Computed values

With HSE, we obtain for BiTeS (space group C2/m) a theoretical smallest valence-to-conduction band separation at the same k-point of 0.91 eV and a theoretical E_gap with SO coupling of 0.00 eV.
With G0W0 with the Wannier-Mott model (from r²SCAN), we obtain for β-tantalum oxynitride (remark: estimated for the indirect exciton, with the direct one at 3.14 eV, and with the binding by the Wannier-Mott model) a theoretical Eg^opt (G0W0+BSE) of 2.94 eV. As measured, it has a band gap of 2.5 eV (approximate value).